When the third intermediate in the aqueous cleavage of the Si-O bond of Si(OSiH3)F2-OSiH3 (a cluster model of SiO2) by water (helped by HF) (3 further explicit waters, etchant at 1 mol/L, associative path; at this point: adduct) is calculated with ωB97M-V/SMD//B3LYP-D4, the Wiberg bond index of the Si–O bond to the leaving group is 0.69, the IAO-derived charge of the silicon center is 1.97 e and the partial charge on the leaving oxygen from intrinsic atomic orbital analysis is -1.01 e.
When heavily indium-doped β-Ga2O3 (C2/m) with dopants occupying 8.33% of the gallium sites (3.2×10²¹ atoms/cm³) (periodic supercell, dopant charge state q = 0, site next to 6 O, undoped r2SCAN cell parameters, SOC not included) is calculated with TASK on r2SCAN geometries (remark: not checked against measurements), the conduction electron group velocity as a fraction of the undoped band's at the filling level for one electron per dopant atom, corrected for folding by the dopant superlattice is 1, the conduction-band unfolding weight at the nominal Fermi energy for one electron per impurity is 98 %, the In contribution to the conduction band at the energy reached by filling it with one electron per dopant is 5.5 % and the projection of the pristine host conduction band onto the atom the dopant replaces, at the Fermi energy assuming one electron per dopant is 4.1 %.
When a pair of neutral P and Xe atoms in vacuum (lowest-lying electronic state obtained) is calculated with scalar-relativistic r2SCAN, the highest occupied one-electron energy level at an internuclear separation of 2 Å is -4.02 eV, the highest occupied one-electron energy level at an internuclear separation of 2.2 Å is -4.10 eV, the highest occupied one-electron energy level at an internuclear separation of 2.4 Å is -4.18 eV, the highest occupied one-electron energy level at an internuclear separation of 2.6 Å is -4.42 eV, the highest occupied one-electron energy level at an internuclear separation of 2.8 Å is -5.04 eV and the highest occupied one-electron energy level at an internuclear separation of 3 Å is -5.54 eV.
When a free-standing ZrO2 slab (parent phase: non-polar orthorhombic Pbcn, orientation: (001), cation layers: 6) (reference cell for hkl: 5.0 × 5.6 × 5.2 Å, adsorbate loading per face: 1 H2O per 28 Å²) is calculated with r2SCAN+rVV10 (remark: this method missed its lab check; the Pbcn crystal isn't quite a minimum; it may have no barrier to the lower form; rough, as the bare film leaves this phase; only metastable), the integral adsorption energy per H2O, starting from the uncovered film (negative for exothermic uptake) is -1.466 eV.
We ran transition-state theory on rev-vdW-DF2//r2SCAN+rVV10 on the reaction O-H* + Hf(NO3)4 → O-Hf(NO3)3* + HNO3 on amorphous TiO2 with 4.1 OH per nm² (1.46 nm² cell, gas at 10 Pa) (remark: this method missed its lab check on sticking probabilities; one patch of a glass that a learned potential made) and found that its Arrhenius activation energy at 250 °C, relative to the adsorbed state is 0.69 eV, its log10 of the rate constant from the adsorbed state in s⁻¹ at 250 °C is 6.8, its log10(k_−1/s⁻¹) for the reverse step at 250 °C is 11.6 and its log10 of the reactive sticking coefficient at 250 °C is -1.0.
When Ni(Me-amd) adsorbed on Al/Ni-terminated NiAl(110) precovered with 5.3 Al(CH3) per nm² (0.94 nm² cell, Me-amd: N,N'-dimethylacetamidinate) is calculated with RPBE//rev-vdW-DF2 (remark: the same calculation in rev-vdW-DF2 missed its lab check on clean surfaces; an adsorbed state may be short-lived), the formation energy relative to Ni(s), CH4(g), NH3(g) and H2(g) is 7.26 eV and the ΔΔE_ads vs. clean surface (positive = weaker binding) is 1.72 eV.
When germanium replacing nitrogen in GaN (gallium(III) nitride) (charge +1, spin 1, about C3v symmetry, nucleus: Ga with 3 N at 1.90 to 1.92 Å and 1 Ge at 2.35 Å, 2.35 Å from the atom with the most spin, mean of 3 alike) is calculated with r2SCAN on HSE06 geometries, the e²qQ/h for ⁶⁹Ga is 36.2 MHz and the integrated spin magnetization in the atom's Voronoi volume is 0.125 electrons.
We ran rev-vdW-DF2 on the reaction Zn(hfac)* → Zn* + hfac* on Ir(111) (hfac: hexafluoroacetylacetonate) (remark: this method puts whole depositions too far uphill) and found that its reaction energy E_rxn, non-interacting separate adsorbates is 0.32 eV.
We ran r2SCAN+rVV10 on a C atom (in CH4InO; bonded to 3 H and In) of the adsorbed product of the step O-InMe2* + H2O → O-InMe(OH)* + CH4 (earlier: InMe3 binds at O-H and loses Me as CH4) on hydroxylated wurtzite ZnO(0001) surface with 5.6 OH per nm² in bridge sites (areal coverage of 0.92 per square nanometer) (remark: the slab has an unscreened polarization field; the product may have lower forms) and found that its C–H bond length is 1.09 Å, its C–In bond length is 2.15 Å and its height above the topmost non-hydrogen atom of the adsorbate-free surface is 3.6 Å.
When *CH3CH(CH3)O + *N2H4 → *CH3CH(CH3)OH + *NH2NH on the mixed N/Ti-terminated TiN(100) surface is calculated with harmonic transition-state theory on r2SCAN+rVV10//rev-vdW-DF2 (remark: the same calculation in rev-vdW-DF2 missed its lab check on barriers), the log10(k_rev/s⁻¹) at 300 °C, per site at unit coverages is 13.1.
We ran r2SCAN+rVV10//rev-vdW-DF2 on the AlF/Rh(111) adsorption system (remark: the same calculation in rev-vdW-DF2 missed its lab check on binding energies; the slab's lower magnetic state isn't used) and found that its free energy of adsorption with harmonic vibrational contributions at 200 °C and 10 Pa is -2.53 eV, its free energy of adsorption with harmonic vibrational contributions at 300 °C and 10 Pa is -2.30 eV and its free energy of adsorption with harmonic vibrational contributions at 400 °C and 10 Pa is -2.07 eV.
We ran r2SCAN-D4/SMD//B3LYP-D4 on Ge–Si bond cleavage in Ge(OH)2F-SiH3 (a cluster model of SiGe) by F⁻ in aqueous solution (associative attack at 1 molar etchant, with 3 more water molecules included explicitly) (remark: this method missed its lab check; in ωB97M-V/SMD it lies below a neighboring minimum, so is no barrier from that side) and found that its ΔG‡(TS1) vs. separated reactants (Ge–F formation, 25 °C) is 4.2 kJ mol⁻¹ and its Gibbs free energy change at 25 °C from the isolated reactants to the third transition state (transfer of hydrogen) is 134.2 kJ mol⁻¹.
We ran transition-state theory on r2SCAN+rVV10 on the reaction [C4H9O3P]H* + Hf(NMe2)4 → [C4H9O3P]Hf(NMe2)3* + HNMe2 (Hf(NMe2)4 = tetrakis(dimethylamido)hafnium) at a full inhibitor layer of butylphosphonic acid (bound by BuPO3H2 + OH* → PC4H10O3* + H2O; 3.4 per nm²), less one molecule per cell, on amorphous SiO2 with 4.1 OH per nm² (1.45 nm² cell, gas at 10 Pa) (remark: not checked against measurements; a chelated product may be lower; an upper limit; one patch of a glass that a learned potential made; the slab has a lower form; with estimated vibrations) and found that its log10(r_net / s⁻¹) per site at 150 °C, competing reactions neglected is 4.1, its log10(r_net / s⁻¹) per site at 250 °C, competing reactions neglected is 4.1 and its log10(r_net / s⁻¹) per site at 350 °C, competing reactions neglected is 4.0.
When intergranular copper diffusion along the Σ3(112)[1-10] symmetrical tilt boundary in fcc aluminum is calculated with GGA-PBEsol (remark: the same calculation in r2SCAN missed its lab check), the energy difference between substitutional Cu and the most stable state of Cu there is 0.00 eV, the ΔE(Cu_Al–V_Al) vs. the lowest-energy Cu configuration there is 0.39 eV and the energy difference between the Cu interstitial or interstitialcy and the most stable state of Cu there is 0.04 eV.
When one Cu atom on free-standing monolayer 1H-MoS2 with Nb in place of one Mo is calculated with r2SCAN+rVV10 (remark: this method missed its lab check), the E_bind at the most favourable binding site, free-atom reference, positive when bound is 3.53 eV, the saddle-point energy for permeation relative to the free atom is 1.28 eV, the relative energy of the deepest site (zero: Cu atom in its bulk) is 0.61 eV, the formation energy of the pass-through transition state, referenced to bulk Cu is 5.42 eV, the ΔE at the most stable site, relative to an adatom on the defect-free sheet is -1.75 eV and the saddle-point energy for permeation through the sheet, relative to an adatom on the pristine sheet is 3.06 eV.
When the etch step Cl(g) → Cl (on its neighbour Si), with the surface's Ge-Si (the named bond) parted (the first reaction of Cl• near the Ge-Si dimer bond of (*Si)2(*SiCl)GeCl; Ge in place of the reacting Si atom) on Si(100)-(2×1) surface with every surface dimer terminated by one Cl per atom (1.18 nm² surface cell) is calculated with r2SCAN+rVV10 (remark: this method missed its lab check on barriers; another bond may react more easily; its electronic state is in doubt; semilocal DFT tends to lower or remove radicals' barriers; the etchant has already bound at the start; the path was followed in a higher electronic state; the saddle may be that of another motion), the E_act relative to an intermediate state is 0.41 eV.